| Compound | System | Method | Remark | Result |
|---|---|---|---|---|
| the reaction CCHCHCHCO* → CCHCCHCO* + H* on Co(0001) | - | optB88-vdW//rev-vdW-DF2 | not checked against measurements | reaction energy E_rxn, non-interacting separate adsorbates 0.13 eV |
| bare α-Al2O3(0001) | etch step *AlCl2 + HCl(g) → *AlCl2-Cl + H (on 1 O) (HCl splitting its H-Cl bond; once the site has reacted with 2 HCl), 1.37 nm² cell | ωB97M-V//r2SCAN+rVV10 | not checked against measurements; other bonds change too | energy change from the separated reactants to the product -2.64 eV |
| otherwise adsorbate-free AlN(101̄0) surface | reaction In(CH3)3(g) + NH2* → NH(In(CH3)2)* + CH4(g) (exchange with a surface group; the two bonds swap partners) at a surface Al atom, next to an H-covered N atom, in-plane cell area 1.23 nm² | RPBE//r2SCAN+rVV10 | not checked against measurements; other bonds change too; the reference surface relaxed to a lower form; the surface rearranged as it relaxed | E(separated products) − E(separated reactants) -0.80 eV; ΔE_rxn from the separated reactants to the adsorbed products, prior to desorption -0.71 eV; product desorption energy -0.09 eV |
| hydroxylated α-cristobalite SiO₂(101) with 4.9 single silanols per nm² | reaction O-SiMe2(NMe2)* → O-SiHMe2* + MeN=CH2 (β-hydride elimination; following O-H* + SiMe2(NMe2)2 → O-SiMe2(NMe2)* + HNMe2; the grafted Si is bonded to one O of the surface), cell cross-section 1.63 nm² parallel to the surface | RPBE//r2SCAN+rVV10 | not checked against measurements | overall reaction energy, products separated 1.48 eV; reaction energy ΔE before by-product desorption, products adsorbed 1.60 eV; product desorption energy -0.13 eV |
| the reaction CHCO* → CH* + CO* on Ru(0001) | - | optB88-vdW//rev-vdW-DF2 | not checked against measurements | reaction energy E_rxn, non-interacting separate adsorbates -0.99 eV |
| MoO₂(CH₃)Br* + H* → MoO₂Br* + CH₄* step on the (321) surface of Mo | - | optB88-vdW//rev-vdW-DF2 | this method puts whole depositions too far uphill | reaction energy E_rxn, non-interacting separate adsorbates 0.10 eV |
| the reaction CHCHCHCHCHO* + O* → CHCHCHCCHO* + OH* on Cu(111) | - | rev-vdW-DF2 | not checked against measurements | reaction energy E_rxn, non-interacting separate adsorbates -0.06 eV |
| decomposition of chemisorbed or physisorbed CH₃N(CH₂)CH₂CH₂N(CH₃)CH₃ to surface-bound CH₃N(CH)CH₂CH₂N(CH₃)CH₃ and H on Al/Ni-terminated NiAl(110) | - | rev-vdW-DF2 | not checked against measurements | reaction energy E_rxn, non-interacting separate adsorbates 0.18 eV |
| clean TiN(100) surface | reaction Ru(tmm)(CO)3 → Ru(tmm)(CO)2* + CO* (Ru(tmm)(CO)3 = tricarbonyl(trimethylenemethane)ruthenium) at a full inhibitor layer of acetic acid (bound by AcOH → C2H3O2* + ½ H2; 5.6 per nm²), less one molecule per cell,, cell footprint 1.78 nm² | r2SCAN+rVV10 | not checked against measurements | reaction energy from the separated reactants to the adsorbed products -0.09 eV |
| the reaction CH2* → CH* + H* on Si-terminated Mo5Si3(110) | - | rev-vdW-DF2 | not checked against measurements | reaction energy E_rxn, non-interacting separate adsorbates -0.20 eV |
| the reaction CCCHCC* → CHCC* + C2* on Sc/Si-terminated ScSi(010) (axes c < a < b) | - | r2SCAN+rVV10//rev-vdW-DF2 | not checked against measurements; the program warned about an electronic state | reaction energy E_rxn, non-interacting separate adsorbates -0.28 eV |
| elementary step Mo(OH)Cl₄* + * → MoCl₄* + OH* on tetragonal MoSi₂(112) with Si termination | - | rev-vdW-DF2 | this method puts whole depositions too far uphill | reaction energy E_rxn, non-interacting separate adsorbates -0.25 eV |
| Si(110) at 1 ML H coverage (one H on every top-layer Si) | reaction Si-H* + SiH3Me → Si-SiH2Me* + H2 (SiH3Me = methylsilane), cell footprint 1.25 nm² | HSE06-D3(BJ)//r2SCAN+rVV10 | not checked against measurements | reaction energy from the separated reactants to the adsorbed products -0.23 eV; E(separated products) − E(separated reactants) -0.16 eV; by-product desorption energy 0.06 eV |
| surface decomposition of CH₃C(CH)O* to CH₃C(C)O* + H* on the Al termination of RuAl(100) | - | r2SCAN+rVV10//rev-vdW-DF2 | not checked against measurements | reaction energy E_rxn, non-interacting separate adsorbates 0.38 eV |
| reaction H2O* + O* → 2 OH* on Ni/Si-terminated NiSi(010) (axes b < a < c) | - | optB88-vdW//rev-vdW-DF2 | not checked against measurements | reaction energy E_rxn, non-interacting separate adsorbates -0.57 eV |
| a-Si₃N₄ slab terminated by NH₂ (4.3 nm⁻²) and NH (4.3 nm⁻²) | reaction Mo(CO)6 → Mo(CO)5* + CO at a full inhibitor layer of acetylacetone (enol) (bound by Hacac + NH2* → C5H7O2* + NH3; 3.4 per nm²), less one molecule per cell,, cell footprint 1.16 nm² | rev-vdW-DF2//r2SCAN+rVV10 | not checked against measurements; its edge-sharing tetrahedra may be unusually reactive; one patch of a glass that a learned potential made; the slab has a lower form | reaction energy from the separated reactants to the adsorbed products 1.12 eV; E(separated products) − E(separated reactants) 1.23 eV |
| CH₃C(CH)O* dissociation to CH₃C(C)O* + H* at the (111) surface of nickel | - | RPBE//rev-vdW-DF2 | not checked against measurements | reaction energy E_rxn, non-interacting separate adsorbates 0.05 eV |
| N₂H₄* dissociation to NH₂NH* + H* at the (111) surface of iridium | - | RPBE//rev-vdW-DF2 | not checked against measurements | reaction energy E_rxn, non-interacting separate adsorbates -0.24 eV |
| the reaction SiIOC(CH3)(CHC(CH3)(O))* → SiOC(CH3)(CHC(CH3)(O))* + I* on Si-terminated IrSi(011) (axes b < a < c) | - | rev-vdW-DF2 | not checked against measurements | reaction energy E_rxn, non-interacting separate adsorbates 0.40 eV |
| otherwise H-covered Ge(001)-2×1 | reaction Ge2H6(g) → GeH3* + GeH3* (dissociative adsorption; GeH3 goes to the Sn atom and GeH3 to the Ge atom) at the two atoms of one dimer (bare Ge and bare Sn), 2.56 nm² cell | HSE06-D3(BJ)//r2SCAN+rVV10 with a ωB97M-V cluster correction | not checked against measurements; other bonds change too; the product isn't quite the equation's | energy change on going from the separated reactants to the product -0.59 eV |
| step Al(CH₃CH(CH₂)CH₃)Cl₂* → AlCl₂* + CH₃CH(CH₂)CH₃* on the Al/Ir-terminated IrAl(110) surface | - | r2SCAN+rVV10//rev-vdW-DF2 | this method puts whole depositions too far uphill | reaction energy E_rxn, non-interacting separate adsorbates -0.27 eV |
| the reaction CH2N* → CH2* + N* on N-terminated ε-TaN(10-11) | - | rev-vdW-DF2 | not checked against measurements | reaction energy E_rxn, non-interacting separate adsorbates -0.35 eV |
| bare W(110) surface | reaction Mo(CO)6 → Mo(CO)5* + CO* at a full inhibitor layer of butylphosphonic acid (bound by BuPO3H2 → PC4H10O3* + ½ H2; 5.4 per nm²), less one molecule per cell,, cell footprint 1.48 nm² | rev-vdW-DF2//r2SCAN+rVV10 | not checked against measurements; other bonds change too; the inhibitors move aside, over an unknown barrier; the reference layer relaxed to a lower form | reaction energy from the separated reactants to the adsorbed products 0.00 eV |
| amorphous Si2N2O | reaction Si-N + H2 → Si-H + H-N of one molecule with one Si-N bond, at one 1.75 Å bond picked as typical, with the attacked Si bonded to 1 O and 3 N, and the leaving N to 3 Si at angles of 119° and 132° to the bond | PBE0-D3(BJ) on r2SCAN+rVV10 geometries | the same calculation in r2SCAN+rVV10 missed its lab check on reaction energies; a learned potential made the glass | E(product) − E(empty glass) − E(free molecule) 1.46 eV |
| surface reaction CH₃C(CH₂)₂NH₂(ads) → CH₃C(CH)(CH₂)NH₂(ads) + H(ads) on the Mo/N-terminated (001) plane of β-Mo₂N | - | RPBE//rev-vdW-DF2 | not checked against measurements | reaction energy E_rxn, non-interacting separate adsorbates 0.12 eV |
| a-HfO₂ (6.7 OH/nm²) | reaction tBuCOOH → O2CtBu* + H* (by O-H scission; tBuCOOH = pivalic acid), cell footprint 1.19 nm² | r2SCAN+rVV10 | not checked against measurements; one patch of a glass that a learned potential made; other bonds change too | reaction energy from the separated reactants to the adsorbed products -1.78 eV |
| surface dissociation step SiC(ad) → C(ad) + Si(ad) on CoAl(110), Al/Co termination | - | optB88-vdW//rev-vdW-DF2 | not checked against measurements | reaction energy E_rxn, non-interacting separate adsorbates -0.55 eV |
| the reaction SiCl3N(CH3)2* → N(CH3)2* + SiCl3* on Si-terminated TiSi(210) (axes b < c < a) | - | optB88-vdW//rev-vdW-DF2 | not checked against measurements | reaction energy E_rxn, non-interacting separate adsorbates -0.90 eV |
| reaction Rh(EtCp)* → Rh* + (EtCp)* on Rh(111) | - | optB88-vdW//rev-vdW-DF2 | this method puts whole depositions too far uphill | reaction energy E_rxn, non-interacting separate adsorbates 0.25 eV |
| a-Ta₂O₅ (4.7 OH/nm²) | reaction SiMe3(NMe2) → SiMe3* + NMe2* (SiMe3(NMe2) = (dimethylamino)trimethylsilane), cell footprint 1.27 nm² | rev-vdW-DF2//r2SCAN+rVV10 | not checked against measurements; one patch of a glass that a learned potential made; the slab has a lower form | reaction energy from the separated reactants to the adsorbed products -1.18 eV |
| the reaction Al(CH3)F* → Al(CH3)* + F* on Al-terminated Al3Ta(110) | - | rev-vdW-DF2 | this method puts whole depositions too far uphill | reaction energy E_rxn, non-interacting separate adsorbates 0.67 eV |
| otherwise clean Si(001)-(2×1) with one subsurface Ge atom directly below the reaction site | reaction BH2* → BH* + H* (decomposition of an adsorbed fragment; the group's H moves to a surface Si atom that is three or more bonds from its site, and its B atom bonds to a surface Si atom that is two bonds from its site) at the two atoms of one dimer (Si-BH2 and Si-H), cell cross-section 2.36 nm² parallel to the surface | RPBE//r2SCAN+rVV10 | not checked against measurements; the path was followed in a higher electronic state; the surface rearranged as it relaxed | energy change of the reaction -0.28 eV |